Computed values

[transition-state theory on HSE06-D3(BJ)//r2SCAN+rVV10 with a CCSD(T) cluster correction] Si(110) with a single hydrogen atom chemisorbed on each first-layer silicon atom, etch step (*Si)(*SiH)2SiH + HF(g) → (*Si)(*SiH)2SiF + H2(g) (HF replacing H), 1.25 nm² slab model (remark: r2SCAN+rVV10 missed its lab check on barriers): log10 of the rate of crossing the barrier in s⁻¹ (from the gas at 1 Torr, per free site, 25 °C) = -22.8, log10 of the rate of crossing the barrier in s⁻¹ (from the gas at 1 Torr, per free site, 250 °C) = -11.6, log10 of the rate of crossing the barrier in s⁻¹ (from the gas at 1 Torr, per free site, 600 °C) = -5.5